Computed values

TaHf in Cmmm, +4.5% [001]/[010] shear strain
functional: PBEsol
density of states within about 0.2 eV of the Fermi level: 1.700 states/eV per atom
mean Fermi velocity: 4.007 10⁵ m/s